Relaxed structures from a DFT study of the aqueous cleavage of the Si-O bond of Si(OSiH3)3-OSiH3 (a cluster model of SiO2) by two HF; 3 further explicit waters, its parts already together

They can include metastable forms and fragments. Learned potentials proposed many of the starting structures.

The reactants' complex (2 F, 20 H, 7 O and 5 Si atoms, singlet), relaxed in B3LYP-D4 in a continuum of water:
34
pbc="F F F"
Si 2.798 0.336 1.773
O 1.837 -0.086 0.498
Si 0.615 -0.922 -0.123
O -0.026 -0.015 -1.313
Si -1.106 -0.169 -2.573
O -0.525 -1.191 1.017
Si -1.271 -2.523 1.692
O 1.08 -2.356 -0.695
Si 2.218 -3.325 -1.397
F -1.464 3.704 -1.552
F 0.491 2.748 1.772
O 0.65 2.753 -0.901
O -3.119 2.187 0.033
O -1.426 1.342 1.919
H 2.004 0.34 3.022
H 3.89 -0.661 1.883
H 3.367 1.672 1.503
H -2.483 -0.208 -2.028
H -0.815 -1.418 -3.312
H -0.924 1.012 -3.441
H -1.968 -3.283 0.631
H -0.254 -3.376 2.347
H -2.235 -2.003 2.683
H 3.562 -2.94 -0.908
H 2.15 -3.168 -2.868
H 1.914 -4.723 -1.018
H -2.599 2.725 -0.602
H 0.683 2.805 0.085
H 0.574 1.796 -1.092
H -0.551 3.31 -1.285
H -3.477 1.453 -0.492
H -2.072 1.633 1.211
H -0.356 2.121 1.85
H -1.162 0.431 1.677

The products' complex (2 F, 20 H, 7 O and 5 Si atoms, singlet), relaxed in B3LYP-D4 in a continuum of water:
34
pbc="F F F"
Si 2.173 1.463 2.108
O 0.89 0.47 2.398
Si -0.404 -0.419 2.086
O -1.659 0.42 1.576
Si -3.032 1.015 0.895
O -0.069 -1.657 1.094
Si 1.186 -2.622 0.574
O 0.426 1.178 -0.715
Si 0.05 2.782 -0.893
F 0.873 -1.523 -3.349
F -0.83 -1.076 3.493
O -2.277 -2.438 -0.642
O 2.542 0.139 -1.928
O -1.017 -0.617 -2.203
H 1.685 2.803 1.713
H 2.938 1.567 3.371
H 3.028 0.892 1.046
H -3.407 2.255 1.61
H -2.785 1.31 -0.533
H -4.11 0.006 1.02
H 1.404 -3.698 1.568
H 2.41 -1.803 0.436
H 0.784 -3.194 -0.726
H 1.287 3.594 -0.998
H -0.731 3.197 0.294
H -0.774 2.993 -2.11
H -3.188 -2.247 -0.368
H -1.734 -2.295 0.154
H 0.025 -1.166 -2.85
H 3.091 -0.352 -1.298
H 1.266 0.827 -1.13
H 2.091 -0.545 -2.468
H -0.615 0.021 -1.565
H -1.519 -1.28 -1.661

An intermediate (2 F, 20 H, 7 O and 5 Si atoms, singlet), relaxed in B3LYP-D4 in a continuum of water:
34
pbc="F F F"
Si -3.429 0.216 -0.206
O -1.852 -0.274 -0.043
Si -0.428 0.481 -0.509
O 0.604 0.924 0.738
Si 0.422 2.129 1.873
O 0.411 -1.067 -0.689
Si 1.094 -1.644 -2.085
O -0.103 0.818 -2.103
Si -0.336 2.087 -3.128
F 2.897 -2.006 2.262
F -1.229 2.038 -0.367
O 0.553 -2.583 1.316
O 3.11 -0.053 0.924
O -1.475 -1.549 2.473
H -4.26 -0.997 -0.02
H -3.796 1.211 0.829
H -3.666 0.777 -1.556
H -0.91 2.052 2.512
H 0.64 3.471 1.287
H 1.468 1.872 2.89
H 2.214 -0.798 -2.558
H 1.644 -2.976 -1.72
H 0.104 -1.832 -3.17
H -1.778 2.363 -3.328
H 0.34 3.309 -2.63
H 0.266 1.695 -4.425
H 3.029 -1.143 1.664
H 2.182 0.26 0.748
H -0.2 -2.234 1.919
H 0.514 -1.963 0.47
H 1.433 -2.415 1.761
H 3.506 -0.247 0.059
H -1.272 -0.882 3.148
H -1.697 -1.038 1.664

An intermediate (2 F, 20 H, 7 O and 5 Si atoms, singlet), relaxed in B3LYP-D4 in a continuum of water:
34
pbc="F F F"
Si 2.584 0.148 2.231
O 1.372 0.531 1.12
Si 0.026 -0.713 0.439
O -1.085 0.327 1.041
Si -2.718 0.485 1.18
O 0.603 -0.47 -1.073
Si 1.894 0.154 -1.879
O 0.776 -1.801 1.416
Si 0.65 -3.396 1.818
F -1.147 -1.838 -0.102
F -1.496 2.89 -0.882
O 0.711 2.94 0.68
O -2.337 -1.106 -2.485
O -1.771 1.491 -2.814
H 3.471 -0.883 1.659
H 3.328 1.415 2.416
H 2.005 -0.284 3.519
H -2.984 1.787 1.833
H -3.261 -0.605 2.027
H -3.38 0.445 -0.144
H 3.164 -0.349 -1.302
H 1.883 1.634 -1.829
H 1.782 -0.289 -3.288
H 1.744 -3.682 2.773
H -0.658 -3.668 2.461
H 0.801 -4.25 0.616
H -1.972 -1.633 -3.212
H 1.135 1.526 0.957
H 1.4 3.407 0.181
H -1.912 -1.459 -1.677
H -1.941 0.517 -2.665
H -1.003 1.545 -3.405
H -0.075 2.922 0.087
H -1.591 2.261 -1.693

An intermediate (2 F, 20 H, 7 O and 5 Si atoms, singlet), relaxed in B3LYP-D4 in a continuum of water:
34
pbc="F F F"
Si -2.608 1.33 0.437
O -1.218 0.999 -0.411
Si 0.359 0.725 -0.014
O 1.047 -0.62 -0.614
Si 1.964 -1.964 -0.417
O 1.042 1.57 1.211
Si 1.997 2.901 1.426
O -0.339 -0.413 1.495
Si 0.12 -0.277 3.112
F -1.696 -2.476 -2.063
F 0.961 1.725 -1.237
O -1.538 -0.25 -2.923
O -1.543 -2.501 0.643
O 0.905 0.531 -3.787
H -3.318 0.076 0.772
H -3.456 2.16 -0.447
H -2.277 2.073 1.674
H 1.828 -2.492 0.962
H 3.386 -1.628 -0.673
H 1.51 -2.983 -1.39
H 1.319 4.11 0.903
H 3.297 2.718 0.738
H 2.215 3.036 2.884
H 1.586 -0.391 3.246
H -0.538 -1.418 3.79
H -0.373 0.998 3.667
H -1.539 0.311 -2.118
H -1.605 -1.512 -2.456
H 1.105 0.991 -2.948
H -0.657 -0.06 -3.346
H -1.593 -2.505 -0.341
H -1.082 -3.32 0.882
H 1.562 -0.18 -3.842
H -0.822 -1.264 1.184
